Calculated properties

When CaSb (P63/mmc) is calculated with revTPSS, the computed VBM–CBM gap is 0.00 eV. We ran TASK on an AuBaGe$_2$(0 0 1) slab (No. 63) (8.9 Å film) and found that its computed VBM–CBM gap is 0.00 eV. We ran mBEEF on a Hf$_2$MoRu(1 1 0) slab (No. 123) (6.8 Å film) and found that its computed VBM–CBM gap is 0.00 eV. We ran DFT-HSE06 on Si$_6$VW$_2$ (No. 139) and found that its computed VBM–CBM gap is 0.00 eV. We ran GLLB-SC on MgSTe$_5$Zn$_5$ (No. 6) and found that its computed VBM–CBM gap is 1.82 eV. We ran HSEsol on a (100)-oriented slab of SbVZr (about 8 Å thick (on the ordered crystal's own axes)) and found that its computed VBM–CBM gap is 0.00 eV. When a GaPd$_2$Sr(10$\bar{1}$0) slab (No. 194) (3.8 Å film) is calculated with HSEsol, the computed VBM–CBM gap is 0.00 eV. We ran GW (G0W0 from r2SCAN) on ordered Al$_{1.5}$Ga$_{0.5}$Te$_5$ (No. 8) and found that its computed VBM–CBM gap is 1.48 eV. We ran DFT-HSE06 on an Ag$_2$Cu$_4$Ni(1 0 0) slab (No. 107) (4.1 Å film) and found that its computed VBM–CBM gap is 0.00 eV. When Cs$_3$Li$_4$O$_8$RbSi$_2$ (No. 1) is calculated with MS-PBEl, the computed VBM–CBM gap is 4.84 eV. We ran DFT-HSE06 on Hf2Pd3Ag (P4mm) and found that its computed VBM–CBM gap is 0.00 eV. We ran DFT-HSE06 on the (11-20) surface of SrSbAsO6 (P312) (7.7 Å film) and found that its computed VBM–CBM gap is 4.12 eV.